DFT results

Ga15FeSi16O48 (space group P31m, trigonal), (0001) slab by r2SCAN meta-GGA -> surface energy 1.1 J/m2
HfTaC2 (space group R-3m) by r2SCAN meta-GGA -> density 13.58 g/cm³, energy above competing phases -14 meV/atom, cohesive energy 8.32 eV/atom, states at Fermi level 0.27 per eV per atom [experimental value: Ta0.5Hf0.5C (alloy, rock salt, Fm-3m): density = 13.6 g/cm³ (X-ray diffraction)]
palladosilicide (Pd2Si), (11-21) slab by r2SCAN meta-GGA -> surface energy 1.5 J/m2
Cu2GdO4 (space group C2/c, monoclinic), (111) slab by r2SCAN meta-GGA -> adsorption energy of H2O by r2SCAN -0.98 eV, adsorption energy of H2O less that of NH3 by r2SCAN 0.168 eV
Mg6Se5S (space group C2/m, monoclinic) by r2SCAN meta-GGA -> magnetic moment 0.0 μB/atom
Ga2SbP (space group I-42d) by r2SCAN+rVV10 -> bulk modulus 71 GPa
Sr3MgTa2O9 (space group P-3m1), (01-12) surface by r2SCAN meta-GGA -> ionization potential 5.8 eV
half-Heusler BiPdCe by r2SCAN+rVV10 -> computed least direct gap 0.48 eV, computed band gap with spin-orbit coupling 0.32 eV
SnSe2 (space group I-42d), (101) surface by band alignment in G0W0 (on r2SCAN's bands) (remark: about 0.6 eV more on a face of like energy) -> ionisation energy by G0W0 6.42 eV, electron affinity by G0W0 at the most stable face 4.17 eV [experimental value: SnSe2 (P-3m1): electron affinity = 5.18 eV (n-type)]
CrAg26F27 (space group Fm-3m, cubic) by r2SCAN meta-GGA (remark: the magnetic order is undecided) -> magnetic moment 0.1 μB/atom
Al2CdO4 (space group R3m, rhombohedral) by r2SCAN meta-GGA -> volume 11 Å³/atom
Ba2UO10P2 (space group C2/m, monoclinic) by HSE06 hybrid DFT -> computed band gap 4.2 eV
Ga3Ca4Ge (space group Pmm2, orthorhombic) by r2SCAN meta-GGA -> formation energy -0.6 eV/atom
W8Ta2Ti (space group C2/m, monoclinic) by r2SCAN meta-GGA -> density 17.54 g/cm³, energy above competing phases 32 meV/atom, cohesive energy 7.74 eV/atom, states at Fermi level 0.49 per eV per atom
YHgCd2 (space group Cmcm), (110) surface by r2SCAN meta-GGA -> adsorption energy of whole H2 in r2SCAN -0.23 eV
AlGaSb2 (space group R3m, rhombohedral), neutral v_Al by r2SCAN+rVV10 -> change of the net moment by a vacancy 0.00 μB
As3TeSe6 (space group P21/m), (001) surface by r2SCAN+rVV10 -> surface energy 0.2 J/m2
BiY6S3 (space group P21/m, monoclinic) by r2SCAN meta-GGA -> energy of the cheapest swap of two unlike atoms 3.90 eV
SnAuSb (space group P213, cubic), no spin by r2SCAN+rVV10 -> formation energy -0.1 eV/atom
BiMg3V16O36 (space group P1) by r2SCAN+U (remark: the magnetic order is undecided) -> largest atomic moment 1.29 μB, magnetisation 0.23 T, lead of parallel spins over the best other order -1 meV per magnetic atom
CaPtAl (space group Pnma) by r2SCAN meta-GGA -> energy of the cheapest swap of two unlike atoms 1.58 eV
Co2As2O5 (space group Pccn, orthorhombic) by r2SCAN+U -> density 5.35 g/cm³, energy above competing phases 168 meV/atom
CuPd3Sc4 (space group P4/mmm, tetragonal), (111) slab by r2SCAN meta-GGA -> surface energy 1.4 J/m2
NbLaNaKO5 (space group P4/nmm, tetragonal), (001) slab by r2SCAN meta-GGA -> ionization potential 4.6 eV
FeCd7Cu16O32 (space group I-4, tetragonal) by r2SCAN+U -> volume 10 Å³/atom
Mg2CrIr5B2 (space group P4/mbm) by r2SCAN meta-GGA -> formation energy -0.5 eV/atom
niningerite (MgS) by HSE06 hybrid DFT -> computed least direct gap 4.89 eV
Mn2GdGe2 (space group I4/mmm, tetragonal), (103) slab by r2SCAN meta-GGA -> adsorption energy of H by r2SCAN -0.08 eV, adsorption energy of NH2 by r2SCAN -0.92 eV, adsorption energy of H less that of NH2 by r2SCAN 0.83 eV
Ir3FeEr2 (space group P63/mmc, hexagonal), (10-10) slab by r2SCAN meta-GGA -> surface energy 2.1 J/m2
Au2SrP4 (space group Fddd, orthorhombic), (001) slab by r2SCAN meta-GGA -> ionization potential 2.6 eV
Fe8MnZr3 (space group R3m, rhombohedral) by r2SCAN meta-GGA -> magnetic moment 1.6 μB/atom
MgSbO2Cl (space group P21/m, monoclinic) by r2SCAN meta-GGA -> formation energy -2.0 eV/atom